MACE-MPA-0 (machine-learned potential) run on FePI (space group Pmn21), +2% uniaxial strain along [010] (remark: doubtful: it relaxed to a cell whose proportions differ from the given one's by over 8%; without LO-TO splitting) finished: ω_max(Γ) = 256 cm⁻¹
LDA run on Sc2AlN3 (space group No. 139) (remark: without LO-TO splitting) finished: ω_max(Γ) = 725 cm⁻¹
PET-OMat-S (machine-learned potential) run on ThBi (space group Pm-3m) (remark: without LO-TO splitting) finished: ω_max(Γ) = 95 cm⁻¹
PET-OMAD-S (machine-learned potential) run on In4AlAsSb4 (space group No. 166) (remark: without LO-TO splitting) finished: ω_max(Γ) = 178 cm⁻¹
PBEsol run on ordered HgBr0.5I0.5 (space group No. 107), +3% (110) biaxial strain, out-of-plane dimension fixed (remark: without LO-TO splitting) finished: ω_max(Γ) = 184 cm⁻¹
GFN1-xTB (tight binding) run on In2GaP3 (space group P3m1) (remark: without LO-TO splitting) finished: ω_max(Γ) = 356 cm⁻¹
MACE-MPA-0 (machine-learned potential) run on Ga2Al2N3Sb (space group No. 6) (remark: without LO-TO splitting) finished: ω_max(Γ) = 724 cm⁻¹
PET-OMAD-S (machine-learned potential) run on LaAgO2 (space group No. 166), uniaxial strain ε = -2% along [0001] (remark: without LO-TO splitting) finished: ω_max(Γ) = 569 cm⁻¹